We ran r²SCAN on PdCu5 [Cmmm] and found that its ΔEf is -0.07 eV atom⁻¹.
We ran r²SCAN on Mg2PdCd2 [I4/mmm] and found that its shear modulus G is 25 GPa and its E is 67 GPa.
When the (101) surface of La5Te5S2 [C2/m] is calculated with r2SCAN+rVV10, the electron work function is 3.86 eV.
When Sr2Bi2O5 [Pnma] is calculated with G0W0@r2SCAN (with r2SCAN's spin-orbit coupling added), the calculated G0W0+SOC direct band gap is 3.98 eV and the smallest vertical gap minus band gap by single-shot GW including spin-orbit effects is 0.05 eV.